Task: estimate the r2SCAN shifted to the HSE06 gap result for Am4O12Zr3 (space group #2).
Answer: onset of direct absorption at 1 per μm 2.95 eV, calculated onset above band gap 0.02 eV, onset of direct absorption at 10 per μm 3.20 eV, direct absorption at 589 nm 0.00 per μm and efficiency of an ideal solar cell 0.5 μm thick by direct absorption 5.2 %

Task: estimate the r2SCAN+U shifted to the HSE06 gap result for alpha-MnMoO4.
Answer: onset of direct absorption at 1 per μm 3.67 eV, calculated onset above band gap 0.13 eV, onset of direct absorption at 10 per μm 3.84 eV, direct absorption at 589 nm 0.00 per μm and efficiency of an ideal solar cell 0.5 μm thick by direct absorption 0.7 %

Task: estimate the r2SCAN+U shifted to the HSE06 gap result for CaLaMnNbO6 (space group #7).
Answer: onset of direct absorption at 1 per μm 3.92 eV, calculated onset above band gap 0.01 eV, onset of direct absorption at 10 per μm 4.66 eV, direct absorption at 589 nm 0.00 per μm and efficiency of an ideal solar cell 0.5 μm thick by direct absorption 0.1 %

Q: What does r2SCAN+rVV10 shifted to the HSE06 gap give for CsNpS4Si (space group #2)?
A: The onset of direct absorption at 1 per μm is 3.19 eV, the calculated onset above band gap is 0.03 eV, the onset of direct absorption at 10 per μm is 3.78 eV, the direct absorption at 589 nm is 0.00 per μm and the efficiency of an ideal solar cell 0.5 μm thick by direct absorption is 2.8 %.